Computed values

## tetragonal cadmium lead oxide CdPbO2 (P4mm, tetragonal)
DFT (r2SCAN) results
calculated direct gap Eg,dir: 1.142 eV

## rhombohedral H2PbMoO6 (R-3, rhombohedral)
PET-OMAD-S (machine-learned potential) results
volume: 9.4 Å^3/atom